Simulation summary

TaV2SiC4 (P3m1) / HISS / DOS near E_F (about ±0.2 eV): 0.381 states/eV per atom
IrRhZnAl (F-43m), -2.4% biaxial strain in the (110) plane, other dimensions held / HSEsol+SOC / DOS near E_F (about ±0.2 eV): 0.179 states/eV per atom / average v_F: 11.99 10⁵ m/s / E_strained − E_unstrained: 28.75 meV per atom / average in-plane stress (tensile positive): -15.75 GPa
MnP-type PdSi, -2.4% [001] uniaxial strain / HSE06 / DOS near E_F (about ±0.2 eV): 0.184 states/eV per atom / E_strained − E_unstrained: 3.627 meV per atom / stress along the uniaxial loading direction (positive for tension): -3.517 GPa
Au-Cu compound Au5Cu (Pmmm) / PBEsol / DOS near E_F (about ±0.2 eV): 0.283 states/eV per atom / ħω_p (directional average): 8.445 eV / orientation-averaged ρλ product: 8.590 10⁻¹⁶ Ω m²
La-Y-Cd compound LaY2Cd (P4/mmm) / rev-vdW-DF2 / DOS near E_F (about ±0.2 eV): 1.314 states/eV per atom / average v_F: 2.533 10⁵ m/s
Ru-Pt compound RuPt (Pm-3m) / AM05 / DOS near E_F (about ±0.2 eV): 1.404 states/eV per atom / average v_F: 4.025 10⁵ m/s
Sr2NiAl2Ga (P-6m2), on the lattice of Sr2PdAl2Ga / OFR2 / DOS near E_F (about ±0.2 eV): 0.732 states/eV per atom
B2 CoAl (Pm-3m), +4.5% shear strain between [001] and [110] / HSEsol / DOS near E_F (about ±0.2 eV): 0.194 states/eV per atom / average v_F: 3.797 10⁵ m/s / E_strained − E_unstrained: 12.32 meV per atom / shear stress τ: 8.085 GPa